Calculated properties

4H-SiC (P63mc, no. 186), complex formed by O in an interstitial position and Si on the C site, h configuration on the C sublattice, M(q = -1) = 1 μ_B, M(q = -2) = 0 μ_B
functional: HISS
remark: one charge is never the lowest (negative U); such values missed their lab check
reorganisation energy λ for q = -1, starting at the q = -2 equilibrium geometry: 0.86 eV
S (q = -1, from the q = -2 geometry): 18
ħΩ (charge -1, -1/-2 configuration coordinate): 46 meV
reorganisation energy λ for q = -2, starting at the q = -1 equilibrium geometry: 0.89 eV
S (q = -2, from the q = -1 geometry): 18
ħΩ (charge -2, -1/-2 configuration coordinate): 47 meV